Calculations on Al2HfO5 (Cmcm, no. 63) with r²SCAN yield an electron density of states mass of 1.4 m_e, an effective density of conduction states at 300 K of 4.1e+19 per cm³, a distance to the next conduction band of 0.25 eV, a hole mass of 1.3 m_e, a hole density of states mass of 1.6 m_e and an effective density of valence states at 300 K of 4.9e+19 per cm³.